Calculated properties

Within PBEsol, hexagonal GaAu in P63/mmc is found to have an electronic density of states near the Fermi level (within about 0.2 eV) of 0.333 states/eV per atom and an average Fermi velocity of 10.65 10⁵ m/s.
The (010) surface of monoclinic ordered MoSi0.5Ge1.5 in Cm (4.9 Å thick film) was studied in r2SCAN, where its electronic density of states near the Fermi level (within about 0.2 eV) equals 0.466 states/eV per atom.
A slab cut parallel to the (001) plane of In2Hf (approx. thickness 13 Å, Zn instead of the outermost In) was studied in N12, where its electronic density of states near the Fermi level (within about 0.2 eV) equals 0.579 states/eV per atom.
The (100) surface of tetragonal RhLaMgGe2 in I-4m2 (10.4 Å thick film) was studied in PBEsol, where its electronic density of states near the Fermi level (within about 0.2 eV) equals 0.614 states/eV per atom.
Within r2SCAN, the (11-20) surface of trigonal Al2AgAu2Mg in P-3m1 (9.0 Å thick film) (remark: doubtful) is found to have an electronic density of states near the Fermi level (within about 0.2 eV) of 0.355 states/eV per atom.
Within HSE06, the (101) surface of Ti5AlSb2 in I4/mcm (9.2 Å film) is found to have an electronic density of states near the Fermi level (within about 0.2 eV) of 0.575 states/eV per atom.
The (001) surface of tetragonal PdV in P4/nmm (11.9 Å thick film) was studied in r2SCAN (remark: doubtful), where its electronic density of states near the Fermi level (within about 0.2 eV) equals 1.226 states/eV per atom.
Within LDA, the (100) surface of tetragonal Nb8Ta in I4/mmm (14.7 Å thick film) is found to have an electronic density of states near the Fermi level (within about 0.2 eV) of 1.180 states/eV per atom.
Within HSE06, a slab cut parallel to the (10-10) plane of Cu2Pd3Mg (roughly 7 Å in thickness, a {211} face of the cubic parent, outermost copper substituted with gold) is found to have an electronic density of states near the Fermi level (within about 0.2 eV) of 0.213 states/eV per atom.
A sheet of Zr3Se4Te2 in C2/m (1 layer) was studied in LDA, where its electronic density of states near the Fermi level (within about 0.2 eV) equals 0.177 states/eV per atom.
Within PBEsol, the (100) surface of tetragonal TaHf2Si2 in P4/mbm (13.6 Å thick film) is found to have an electronic density of states near the Fermi level (within about 0.2 eV) of 0.701 states/eV per atom.
Ag2Al in C2/c was studied in r2SCAN+rVV10, where its electronic density of states near the Fermi level (within about 0.2 eV) equals 0.291 states/eV per atom.
Within HSE06, a slab cut parallel to the (010) plane of NbTa2P (thickness t ≈ 14 Å (ordered-cell indices)) is found to have an electronic density of states near the Fermi level (within about 0.2 eV) of 0.508 states/eV per atom.
The (110) surface of tetragonal FeMnTa2 in P4/mmm (8.6 Å thick film) was studied in r2SCAN, where its electronic density of states near the Fermi level (within about 0.2 eV) equals 0.750 states/eV per atom, its degree of spin polarisation around EF equals 10.66 % and its maximum site-projected spin moment equals 3.047 Bohr magnetons.
Within HISS, the (010) surface of monoclinic ZnMg3Ca in P21/m (4.3 Å thick film) (remark: doubtful) is found to have an electronic density of states near the Fermi level (within about 0.2 eV) of 0.606 states/eV per atom.
The (010) surface of orthorhombic Co6FeMn5 in Cmmm (11.9 Å thick film) was studied in PBEsol, where its electronic density of states near the Fermi level (within about 0.2 eV) equals 1.023 states/eV per atom, its degree of spin polarisation around EF equals 43.18 % and its maximum site-projected spin moment equals 3.226 Bohr magnetons.